DFT results

formula, space group, system, lab value, functional, remark, result
hexagonal GeSb4Te7, "P-3m1, No. 164", "yttrium at the antimony position (Y_Sb) (site 1 of 2), sublattice concentration 1/12", -, r2SCAN+SOC, doubtful: it includes the strain energy of another functional's geometry, energy of substitution -3.7 eV
(010)-oriented Ti4FeNi surface, "Cmmm, No. 65", d_slab = 14.3 Å, -, HSE06, -, magnetization M 0.4 μB/atom
CaIrNiP2, "I-4m2, No. 119", -, -, rVV10, -, mean density of states in a window of roughly ±0.4 eV centred on E_F 0.620 states/eV per atom
TaNbPt6, "Pmm2, No. 25", -, -, N12, doubtful: it includes the strain energy of another functional's geometry, alloy formation enthalpy from the Pmmn parent compounds TaPt3 and NbPt3 -0.149 meV per atom
Na2PdS2, "Cmc2_1, No. 36", "lead at the sodium position (Pb_Na) (7-fold site), sublattice concentration 1/12", -, LDA, doubtful: it includes the strain energy of another functional's geometry, energy of substitution 1.9 eV
CuZn2Al, "I4/mmm, No. 139", -, -, r2SCAN+D4, -, E_f 0.0 eV atom⁻¹
orthorhombic Cu2CdGeS4, -, "gold at the cadmium position (Au_Cd), sublattice concentration 1/4", "undoped Cu2CdGeS4 (orthorhombic, Pmn21): band gap = 2.05 eV", r2SCAN, -, calculated max. energy gap near E_F 0.842 eV; calculated ε(lowest unoccupied) − ε(highest occupied) 0.000 eV
(100)-oriented SrCuIn3 surface, "I4mm, No. 107", d_slab = 6.7 Å, -, HSE06, -, calculated band gap 0.0 eV
(110)-oriented Hf3Zr6N surface, "Cmc2_1, No. 36", d_slab = 8.3 Å, -, LDA, -, mean density of states in a window of roughly ±0.2 eV centred on E_F 1.179 states/eV per atom
MgAg2TiS4, I-4, -, -, HSE06, -, a 5.770 Å; lattice parameter c 11.02 Å
LaYGa2, "I4/mmm, No. 139", -, -, r2SCAN, -, mean density of states in a window of roughly ±0.4 eV centred on E_F 0.475 states/eV per atom
Sn2Ge3, "Cm, No. 8", "neutral germanium monovacancy (V_Ge) (next to 3 Ge and 1 Sn), supercell of 30 atoms, under tin-rich conditions", -, r2SCAN, doubtful: it includes the strain energy of another functional's geometry, formation energy E_f 1.3 eV
1T-PtTe2, -, -, -, LDA, -, mean density of states in a window of roughly ±0.4 eV centred on E_F 0.417 states/eV per atom
Zr4SO3H4Br4, R3m, -, -, revTPSS, doubtful: it includes the strain energy of another functional's geometry, alloy formation enthalpy from the R3m parent compounds ZrSHBr and ZrOHBr 1.912 meV per atom
NbVO5, P21/m, "Ta substituting for V, 12.5% Ta", -, AM05, -, calculated max. energy gap near E_F 1.841 eV; calculated ε(lowest unoccupied) − ε(highest occupied) 1.841 eV
(10-10)-oriented Mg4Au3As surface, "R-3m, No. 166", d_slab = 6.7 Å, -, MS-B86bl, -, calculated band gap 0.0 eV